{"compound": "W2NbC3", "space_group": "P-3m1", "system": "in the Ta2NbC3 lattice", "method": "PBE", "nearest-neighbor distance averaged over all atoms [Å]": 2.220, "avg. NN distance at the W site (6 neighbors) [Å]": 2.225}